First-principles data

Crystal; Space group; System; Functional; Remark; Calculated bandgap [eV]
FrNa2Bi; -; (010)-oriented slab, film thickness ~8 Å, plane indexed on the ordered lattice, Li replacing the outermost Na atoms; hybrid DFT (HSE06); -; 0.8
orthorhombic Ba3Sr; Cmcm, No. 63; (001) slab, 6.8 Å thick film; r2SCAN+SOC; -; 0.0
tetragonal Nb2RhCo2; P4/mbm, No. 127; -; hybrid DFT (HSE06); -; 0.0
ZrTi2In5; I4/mmm; (100) surface, 10.6 Å film; HSEsol; -; 0.0
CaAg4P2; P42/mnm; (001) surface, 10.2 Å film; hybrid DFT (HSE06); -; 0.0
calcium tin oxide; -; (110)-oriented slab, around 12 Å in thickness, indices relative to the ordered structure's axes; HISS; -; 3.9
PdAuAl4; -; (101)-oriented slab, t_film ≈ 14 Å, surface ∥ parent {111}_cubic, outermost Al → Sn; HISS; -; 0.0
EuCoO3; Pnma; (001) surface, 10.5 Å film; hybrid DFT (HSE06); doubtful; 2.0
monoclinic WMoS2Te2; P2/m, No. 10; isolated sheet, 2-layer slab; HSE06+D3; -; 1.5
monoclinic NaTmS2O8; P21/m, No. 11; (010) slab, 3.4 Å thick film; DFT (PBEsol); -; 0.2
Ba3Ag5; -; (110)-oriented slab, thickness ≈ 9 Å, La substituted for the outermost Ba; hybrid DFT (HSE06); -; 0.0
rhombohedral CdSnAsSb; R3m, No. 160; (11-20) slab, 8.9 Å thick film; hybrid DFT (HSE06); -; 0.9
Au2AgAl; P4/mmm; (110) surface, 8.7 Å film; r2SCAN+D3(BJ); -; 0.0
In2Al2Se3Te; Pm; -; HSE06+D3(BJ); -; 1.5
monoclinic BaAgBiS3; P21/m, No. 11; (100) slab, 8.2 Å thick film; GW (G0W0 from r2SCAN); -; 1.5
rhombohedral B2NP; R3m, No. 160; (11-20) slab, 7.3 Å thick film; hybrid DFT (HSE06); -; 1.3